Ni6Cu2Zn in No. 69 | r2SCAN | bulk modulus 189 GPa
Hf7AlN2 in Fm-3m | PBEsol | bulk modulus 162 GPa
Ta3Al2S6 in No. 155 | PET-MAD-S 1.6 (machine-learned potential) | bulk modulus 67 GPa
Sr2Rh2Co in No. 71 | PET-OMat-S (machine-learned potential) | bulk modulus 61 GPa